Computed values

| Formula | Space group | System | Method | Remark | Result |
|---|---|---|---|---|---|
| In-Ga-Zn oxide (amorphous, 2:1:2 metal atomic ratio) | - | In atom (neighbours O at 2.13, 2.13, 2.16, 2.21, 2.21 and 2.42 Å; nearest metal In at 3.16 Å; 4.59 Å from the defect) at an O vacancy (charge +1; the missing O was bonded to 1 In, 1 Ga and 1 Zn; nearest metals Zn at 1.8 Å, In at 1.9 Å, Ga at 2.4 Å, Zn at 3.0 Å and In at 3.3 Å) | r2SCAN | not checked against measurements; a learned potential made the glass; this method's Ga and In couplings were 30 to 70% too small in two measured radicals; the isotropic part lacks core polarization; this form is never the stable one in HSE06 | ¹¹⁵In Fermi contact hyperfine coupling 74.8 MHz; principal value of A(¹¹⁵In) with the smallest magnitude 72.7 MHz; intermediate-magnitude principal value of the ¹¹⁵In hyperfine tensor 73.1 MHz; principal hyperfine parameter A_ii of ¹¹⁵In (largest in magnitude) 78.5 MHz |
| Al₃Sc | Pm-3m, no. 221 | He trapped at a vacancy of Sc, He adjacent to 12 Al | r2SCAN | not checked against measurements | interstitial He–vacancy binding energy without zero-point correction (positive = attractive) 2.27 eV; E_b of interstitial He to the vacancy (with ZPE, E_b > 0 for attraction) 2.29 eV |
| Co3 on θ-TaN(0001) terminated by a full NH layer in place of the next N | - | unreacted on the surface | PBEsol | the same calculation in r2SCAN+rVV10 missed its lab check; an idealized termination | energy of the heaped or upright form less the flat-lying form 2.06 eV |
| Si(110) slab with the remaining surface sites capped by H atoms | - | reaction SiCl3* + H* → SiCl2* + HCl(g) (elimination from an adsorbed fragment; the group's Cl leaves with the other site's H, and its Si atom bonds to that site) at two bonded surface atoms (Ge-SiCl3 and Ge-H), calculated in a cell of 1.25 square nanometers | rev-vdW-DF2//r2SCAN+rVV10 | not checked against measurements | energy of reaction including desorption of the gaseous product 2.23 eV; reaction energy (to the adsorbed products, before desorption) 2.04 eV; energy change on desorption of the product molecule (adsorbed → gas) 0.18 eV |